Simulation summary

| Compound | Case | Theory | Remark | Number of broken back bonds in the cell |
|---|---|---|---|---|
| initially bare bixbyite Y2O3(111), after adsorbing 6.2 HBr per nm² | 1.94 nm² cell | r2SCAN+rVV10 | a rebuilt layer, which a real surface needn't reach | 10 |